crystal & system & functional & remark & adsorption energy, defined as E(adsorbate/surface) − E(surface) − E(free adsorbate) [eV] & E$_{ads}$ (vs. ½ F$_2$) [eV] \\
\hline
atomic F adsorbed on α-cristobalite SiO2(101) with 4.9 Si-CH3 per nm² & adsorbate surface density 0.61 × 10¹⁸ m⁻² & HSE06-D3//r²SCAN+rVV10 & not checked against measurements; at best metastable, as a reacted form is lower in r2SCAN+rVV10; a bond of the surface opens & -0.56 & 0.22 \\